At the HSE06 on r2SCAN geometries level, an In atom (bonded to 6 O; to 5 O without the defect; 3.66 Å from the defect) at an O vacancy (charge +2; the missing O was bonded to 1 In, 2 Ga and 1 Zn; nearest metals In at 2.4 Å, Ga at 2.5 Å, Zn at 2.5 Å, Ga at 2.7 Å and Ga at 3.3 Å) in InGaZnO4 in a low-density amorphous state at 5.53 g/cm³ (remark: such values missed their lab check, which had only other elements; a learned potential made the glass) shows an indium-115 quadrupolar coupling C_Q of -150 MHz.